Ba2CuO3 (Immm) was studied in GGA-PBEsol, where its density of states within about 0.4 eV of the Fermi level equals 0.133 states/eV per atom and its highest zone-centre vibration of the computed cell equals 470.7 cm⁻¹. orthorhombic V3CuAg (No. 63) was studied in GGA-PBEsol, where its density of states within about 0.4 eV of the Fermi level equals 0.813 states/eV per atom, its shear modulus (Hill average) equals 56.19 GPa, its Young's modulus (Hill average) equals 152.2 GPa, its highest zone-centre vibration of the computed cell equals 310.8 cm⁻¹, its energy of mixing from V3Ag2 and V3Cu2 in the I4/mmm structure equals 48.28 meV/atom and its Poisson's ratio (Hill average) equals 0.354.